{"compound": "bare (0001) surface of α-quartz SiO₂, capped by siloxane (Si–O–Si) bridges", "system": "etch step (*O)2SiF2 + HF(g) → (*O)SiF3 + *OH (HF breaking the Si-O back bond; once the site has reacted with 2 HF), 1.44 nm² cell", "method": "transition-state theory on HSE06-D3(BJ)//r2SCAN+rVV10 with a CCSD(T) cluster correction", "remark": "r2SCAN+rVV10 missed its lab check on barriers", "log₁₀ of the barrier-crossing rate (s⁻¹ per free site) from the gas phase at 25 °C and 1 Torr": -11.7, "log₁₀ of the barrier-crossing rate (s⁻¹ per free site) from the gas phase at 250 °C and 1 Torr": -6.0, "log₁₀ of the barrier-crossing rate (s⁻¹ per free site) from the gas phase at 600 °C and 1 Torr": -2.8, "log10 of the forward rate constant (s⁻¹) at 25 °C, starting from the adsorbed reactant": -5.3, "log10 of the forward rate constant (s⁻¹) at 250 °C, starting from the adsorbed reactant": 1.5}